AlIn₂PSbAs (No. 6) by DFT-r2SCAN → formation enthalpy -0.36 eV atom⁻¹
Zn₆MnMg (No. 38) by AM05 → calculated band gap 0.00 eV
SnTiSe₄ (No. 12), atomically thin sheet, 1L nanosheet by rVV10 → D(E) averaged from about 0.2 eV below to about 0.2 eV above E_F 0.238 states/eV per atom
Ga₁₀PdLa₂ (No. 139), (101) face, slab thickness = 12.9 Å by vdW-DF3-opt1 → workfunction 4.25 eV
Co₂CuSrF₈ (No. 65), (010) face, slab thickness = 7.2 Å by PBEsol+SOC → maximum local spin moment 2.774 Bohr magnetons, largest orbital moment magnitude on any atom 0.218 Bohr magnetons
AuCu3In (Imma), (001) surface, 12.7 Å film by DFT-PBEsol → surface energy σ 1.34 J/m²
SnSrS₂ (No. 11), (010) face, slab thickness = 10.4 Å by DFT-PBEsol → CBM depth below vacuum 3.26 eV
Fe3Pt2Ni7 (P4/mmm), Co substituting for Ni (next to 4 Fe and 8 Ni), 1 in 28 by DFT-r2SCAN → cell length a 3.620 angstrom, c lattice constant 10.81 angstrom, average distance from the dopant site to its 12 nearest neighbors 2.509 angstrom, relative change in volume per atom 0.065 %
GaIn₃Fe₂Se₈ (No. 5) by DFT-HSE06 → maximum local spin moment 3.487 Bohr magnetons
orthorhombic perovskite zinc metagermanate, (001) face, slab thickness = 7.5 Å by DFT-HSE06 → calculated band gap 3.17 eV
Bi₂OS₂ (No. 12), atomically thin sheet, 1L nanosheet by HSE06+D3 → IP 5.84 eV
Pt5SnSb (P4/mmm), In substituting for Sb, 1 in 4 by DFT-HSE06 → D(E) averaged from about 0.4 eV below to about 0.4 eV above E_F 0.236 states/eV per atom
rhombohedral LaAlO3 (R-3c), In substituting for Al, 1 in 8 by DFT (LDA) (remark: doubtful: it includes the strain energy of another functional's geometry) → substitutional energy 5.61 eV
BaFeO6I (P312), (11-20) surface, 7.9 Å film by HSE12s (remark: not the ground state) → calculated band gap 1.10 eV
MnYb₂Se₄ (No. 141), point defect Cr(Mn), sublattice concentration 1/4 by DFT-PBEsol (remark: doubtful) → substitutional energy 0.25 eV
NaH₄AsO₅ (No. 11), point defect N(O) (next to 1 As and 3 H), x_N = 10% by DFT (LDA) → net spin magnetisation per cell 1 Bohr magnetons, maximum local spin moment 0.273 Bohr magnetons
SnZr₂ (No. 140), (101) face, slab thickness = 6.6 Å by DFT-PBEsol → workfunction 3.67 eV
NbTa₄Hf₃C₈ (No. 10), point defect Zr(Ta) (site 1 of 3), sublattice concentration 1/8 by DFT-r2SCAN → substitutional energy -0.48 eV
ZnCd3Se8 (R-3) by MACE-MPA-0 (machine-learned potential) → VRH shear modulus G 17.75 GPa, isotropic Young's modulus in the Voigt–Reuss–Hill (VRH) scheme 47.74 GPa, ω_max(Γ) of the simulation cell 249.2 cm^-1, CdSe₂–ZnSe₂ mixing energy (Pa3̄ endmembers as reference) 3.090 meV atom⁻¹, ν_H 0.345, longitudinal sound speed in the polycrystalline material 3.603 km/s
Ta3As (P1), neutral C interstitial, 32-atom cell by mTASK → D(E) averaged from about 0.4 eV below to about 0.4 eV above E_F 0.461 states/eV per atom
RhHf₅Sb₂ (No. 140), (101) face, slab thickness = 9.8 Å by DFT-r2SCAN → mean distance to the closest neighbouring atom 2.733 angstrom, vertical distance between the film's topmost and bottommost nuclei 8.802 angstrom, shortest nearest-neighbor distance 2.533 angstrom
Pt₄SnS₁₀ (No. 12), neutral point defect V(S) (site 4 of 5), 30-atom supercell, referenced to the pure elements by optB88-vdW (remark: doubtful: it includes the strain energy of another functional's geometry) → defect formation enthalpy ΔH_f 2.00 eV
CuScSe₂ (No. 12), (100) face, slab thickness = 12.5 Å by DFT (LDA) (remark: doubtful: it includes the strain energy of another functional's geometry) → surface energy σ 0.45 J/m²
TiZr₂HfN₄ (No. 99), (110) face, slab thickness = 9.0 Å by DFT-r2SCAN → surface energy σ 1.55 J/m²
Ti₂Mg₂SrO₇ (No. 44), neutral point defect Oᵢ, supercell size: 24 atoms by DFT-r2SCAN → calculated largest eigenvalue gap in the neighborhood of the Fermi level 2.611 eV, calculated energy gap between occupied and unoccupied states 2.611 eV
AsPN₂F₄ (No. 8) by HSE06+D3 → average distance d_avg from P to the 4 nearest atoms 1.550 angstrom, average distance d_avg from As to the 4 nearest atoms 1.697 angstrom
Zr₂B (No. 160) by DFT (LDA) (remark: doubtful: it includes the strain energy of another functional's geometry) → formation enthalpy -0.48 eV atom⁻¹
Al₃Co₂Nb (No. 123) by SevenNet-l3i5 (machine-learned potential) → formation enthalpy -0.53 eV atom⁻¹
Sn₃Bi₂As₆ (No. 8), point defect In(Sn) (site 1 of 3), sublattice concentration 1/9 by DFT-PBEsol → D(E) averaged from about 0.4 eV below to about 0.4 eV above E_F 0.287 states/eV per atom
Al₃Cu₂CoZrHf₂ (No. 38), (010) face, slab thickness = 11.1 Å by DFT-r2SCAN → mean distance to the closest neighbouring atom 2.480 angstrom, vertical distance between the film's topmost and bottommost nuclei 9.723 angstrom, shortest nearest-neighbor distance 2.350 angstrom
Au₆Sr₂Ba (No. 191) by DFT-r2SCAN → cell length a 8.304 angstrom, c lattice constant 3.976 angstrom, ρ 10.45 g/cm3, mean distance to the closest neighbouring atom 2.958 angstrom, shortest nearest-neighbor distance 2.732 angstrom
PbRuO3 (P21/m) by HSE12 → calculated band gap 1.37 eV